{"formula": "tetragonal ZnGa2SiAs4", "sg": "I-42m", "case": "hole carriers", "xc": "r2SCAN + spin-orbit coupling", "Seebeck coefficient at 900 K (doping 1e+18 per cm³) [μV/K]": 637, "Seebeck coefficient at 900 K (doping 1e+19 per cm³) [μV/K]": 442, "Seebeck coefficient at 900 K (doping 1e+20 per cm³) [μV/K]": 256, "Seebeck coefficient at 900 K (doping 1e+21 per cm³) [μV/K]": 112}
{"formula": "Ca2ZnBi2", "sg": "Cmc21", "case": "electrons", "xc": "HSE06 + spin-orbit coupling", "Seebeck coefficient at 900 K (doping 1e+18 per cm³) [μV/K]": -25, "Seebeck coefficient at 900 K (doping 1e+19 per cm³) [μV/K]": -34, "Seebeck coefficient at 900 K (doping 1e+20 per cm³) [μV/K]": -92, "Seebeck coefficient at 900 K (doping 1e+21 per cm³) [μV/K]": -62}
{"formula": "CaBeB2O5", "sg": "P21/c", "case": "electrons", "xc": "r2SCAN + spin-orbit coupling", "Seebeck coefficient at 900 K (doping 1e+18 per cm³) [μV/K]": -658, "Seebeck coefficient at 900 K (doping 1e+19 per cm³) [μV/K]": -460, "Seebeck coefficient at 900 K (doping 1e+20 per cm³) [μV/K]": -270, "Seebeck coefficient at 900 K (doping 1e+21 per cm³) [μV/K]": -123}
{"formula": "orthorhombic ZrAs2", "sg": "Pnma", "case": "hole carriers", "xc": "HSE06 + spin-orbit coupling", "Seebeck coefficient at 900 K (doping 1e+18 per cm³) [μV/K]": -6, "Seebeck coefficient at 900 K (doping 1e+19 per cm³) [μV/K]": -6, "Seebeck coefficient at 900 K (doping 1e+20 per cm³) [μV/K]": -1, "Seebeck coefficient at 900 K (doping 1e+21 per cm³) [μV/K]": 36}